{"compound": "Sc4Au4Sn3Ge", "space_group": "P-43m", "method": "PBEsol", "bulk modulus [GPa]": 103}
{"compound": "β-Ge3N4", "space_group": "P63/m", "method": "r2SCAN", "bulk modulus [GPa]": 199, "lab value": "bulk modulus 218 GPa (β)"}
{"compound": "HgInGaTe4", "space_group": "I-4", "method": "r2SCAN", "bulk modulus [GPa]": 29}
{"compound": "KNa3In4Te8", "space_group": "P422", "method": "PET-OMAD-S (machine-learned potential)", "bulk modulus [GPa]": 21}